[r²SCAN on r²SCAN+rVV10 geometries] bare C54-TiSi2(001), surface Ti atom (bonded to 8 Si, and to F of the adsorbate; 2.1 Å below the adsorbate-free surface's top heavy atom) beside intact adsorbed MoF6, coverage 0.64 per nm² (remark: the thin slab distorts; the surface is metastable, as it has a lower form; partly dissociated, with a bond stretched by over 18%; at best metastable, as a reacted form is lower; a bond of the surface opens): atoms-in-molecules (AIM) charge on Ti in the ground state = 1.36 e, Bader charge on Ti in the core-hole state, including the charge of the hole = 0.95 e
[r²SCAN on r²SCAN+rVV10 geometries] bare TiN (100) substrate, surface Ti atom (bonded to 5 N, and to N of the adsorbate; 0.2 Å above the adsorbate-free surface's top heavy atom) beside the adsorbed product of the step SiMe3(NMe2) → SiMe3* + NMe2*, coverage 0.86 × 10¹⁴ cm⁻² (remark: the product may have lower forms): atoms-in-molecules (AIM) charge on Ti in the ground state = 1.96 e, Bader charge on Ti in the core-hole state, including the charge of the hole = 1.58 e